Computed values

RbCrF₄ in P4/mmm, No. 123; r²SCAN+rVV10; ΔH_f: -3.2 eV atom⁻¹
KCu₄S₃ in P4/mmm, No. 123; GGA-PBE; atomic volume: 18 Å³ per atom
NiNbO4 in I41md; r²SCAN; ΔH_f: -2.1 eV atom⁻¹
nevskite (BiSe) in P-3m1; r²SCAN+rVV10; elastic shear modulus: 19 GPa; modulus of elasticity: 47 GPa
Cs2NiO3 in C2/m; r²SCAN+U; ΔH_f: -1.1 eV atom⁻¹
Cd₂CoFeO₆ in P1̄, No. 2; r²SCAN+U; maximum local magnetic moment: 3.35 μB; saturation magnetisation μ_0M_s: 0.76 T; absolute spin polarisation at the Fermi level: 100 %; energetic preference for ferromagnetism over the lowest-lying alternative ordering: 16 meV per magnetic atom
Zr₂InC MAX phase; r²SCAN; B_0: 127 GPa [experiment: bulk modulus 127 GPa (MAX phase)]
Mn₃GeO₅ in C222, No. 21; r²SCAN+U; density: 4.22 g/cm3; energy above the convex hull of competing phases: 77 meV per atom
Be(OCN)2 in P-4m2; r²SCAN+rVV10; atomic volume: 11 Å³ per atom
Pb₃Te₂Br₂ in R3̄m, No. 166; optB86b-vdW; density: 7.08 g/cm3; energy above the convex hull of competing phases: 24 meV per atom
filled skutterudite LaOs₄P₁₂; r²SCAN; density: 7.91 g/cm3; energy above the convex hull of competing phases: -10 meV per atom; cohesive energy (E_coh): 5.24 eV atom⁻¹; N(E_F): 0.30 per eV per atom
Sr₂PtHfO₆ in I4/m, No. 87; r²SCAN; magnetic moment: 0.0 Bohr magnetons per atom